Computed values

triclinic CaLa<sub>3</sub>Ni<sub>2</sub>Si<sub>2</sub> (P1), on the lattice of CaLa3Pt2Si2
functional: DFT-HSE06
DOS within ~0.4 eV of E<sub>F</sub>: 0.640 states/eV per atom

CrN (I4/mmm), -1% uniaxial strain along [100]
functional: DFT (LDA)
DOS within ~0.4 eV of E<sub>F</sub>: 0.825 states/eV per atom
largest single-site spin moment (m<sub>max</sub>): 1.988 μ_B
experiment: unstrained CrN (NaCl type): ordered moment = 2.4 μB (for Cr, low temperature, neutron diffraction)

orthorhombic Zr<sub>3</sub>Co<sub>4</sub>Ge<sub>2</sub>Si<sub>2</sub> (Immm)
functional: DFT-PBEsol
DOS within ~0.4 eV of E<sub>F</sub>: 0.691 states/eV per atom
G<sub>H</sub>: 107.4 GPa
Young's modulus E in the Hill approximation: 270.4 GPa
Poisson's ratio (Hill): 0.259
polycrystalline P-wave velocity: 6.582 km s⁻¹
polycrystalline transverse sound velocity: 3.753 km s⁻¹

tetragonal WVO<sub>4</sub> (I4<sub>1</sub>md), +3% uniaxial strain along [100], other dimensions held
functional: WC
DOS within ~0.4 eV of E<sub>F</sub>: 0.413 states/eV per atom

orthorhombic Hf<sub>3</sub>Co<sub>6</sub>B<sub>3</sub>Si<sub>2</sub>Ge (Fmm2)
functional: DFT-r2SCAN
DOS within ~0.4 eV of E<sub>F</sub>: 0.436 states/eV per atom

orthorhombic Ta<sub>3</sub>Ti<sub>3</sub>WIr<sub>5</sub> (Cmm2), at 5 GPa
functional: DFT-r2SCAN
DOS within ~0.4 eV of E<sub>F</sub>: 0.592 states/eV per atom

rhombohedral Al<sub>2</sub>B<sub>5</sub>N<sub>4</sub>As<sub>3</sub> (R3m)
functional: SOGGA
DOS within ~0.4 eV of E<sub>F</sub>: 0.125 states/eV per atom

cubic AgSnBi (F-43m)
functional: BLYP
remark: doubtful: the k-mesh, or the interpolation on it, may be too coarse
DOS within ~0.4 eV of E<sub>F</sub>: 0.554 states/eV per atom

orthorhombic Y<sub>2</sub>Zr<sub>2</sub>BiSb (Cmcm)
functional: DFT-PBEsol
DOS within ~0.4 eV of E<sub>F</sub>: 0.894 states/eV per atom

Ni6AlGaSi4 (P6/mmm)
functional: HISS
DOS within ~0.4 eV of E<sub>F</sub>: 0.222 states/eV per atom

tetragonal FeRh<sub>2</sub>In (P4/mmm), spins 120° spiral
functional: DFT-PBEsol
DOS within ~0.4 eV of E<sub>F</sub>: 0.860 states/eV per atom
largest single-site spin moment (m<sub>max</sub>): 3.189 μ_B
total energy with respect to the ferromagnetically initialised state: -44.27 meV per Fe atom

hexagonal LuTi<sub>3</sub>N<sub>4</sub> (P6<sub>3</sub>/mmc)
functional: DFT-PBEsol
DOS within ~0.4 eV of E<sub>F</sub>: 0.359 states/eV per atom
G<sub>H</sub>: 181.3 GPa
Young's modulus E in the Hill approximation: 443.2 GPa
C<sub>11</sub>: 496.2 GPa
C<sub>12</sub>: 138.7 GPa
C<sub>13</sub>: 156.3 GPa